DFT results

Crystal  Space group  System  Theory  Remark  Result
α-Al₂O₃  R3̄c, rhombohedral  Nb atom occupying an Al lattice site, charge +2, atom: Al with 6 O at 1.81 to 2.06 Å, 2.8 Å from the defect  r²SCAN ΔSCF  such values missed their lab check, which had only other elements  ΔBE(Al 2p) vs. defect-free bulk 1.02 eV; initial-state component of the aluminum 2p XPS chemical shift, referenced to the defect-free host 1.05 eV; final-state term of the Al 2p CLS (referenced to the defect-free bulk) -0.03 eV
wurtzite AlN  P6₃mc, hexagonal  vanadium atom occupying an Al lattice site, charge +2, atom: Al with 4 N at 1.87 to 1.98 Å, 3.1 Å from the defect  PBEsol ΔSCF on r²SCAN geometries  such values missed their lab check, which had only other elements  ΔBE(Al 2p) vs. defect-free bulk 1.11 eV